| Crystal | Symmetry | Theory | CIE L* | CIE a* | CIELAB b* | CIELAB chroma |
|---|---|---|---|---|---|---|
| NbB | Pnma, no. 62 | DFT (r2SCAN) | 77 | 2 | 4 | 4 |
| Sr2Ir3CuSb4 | P-4m2, no. 115 | DFT (r2SCAN) | 71 | 5 | 7 | 9 |
| Y2CuAl | P4/mmm, no. 123 | DFT (r2SCAN) | 78 | 0.00 | 2 | 2 |
| Y4NiGa12 | Im-3m, no. 229 | DFT (r2SCAN) | 85 | -1 | 0.00 | 1 |
| Ti2Pd9Ge | P4/mmm, no. 123 | DFT (r2SCAN) | 84 | -1 | 2 | 2 |
| Y2TiPt2In3 | Amm2, no. 38 | DFT (r2SCAN) | 82 | -1 | 4 | 4 |
| Sc3In | Pm-3m | DFT (r2SCAN) | 78 | 4 | 16 | 17 |
| SrMgPt2Zn | I-4m2, no. 119 | DFT (r2SCAN) | 78 | -2 | 1 | 3 |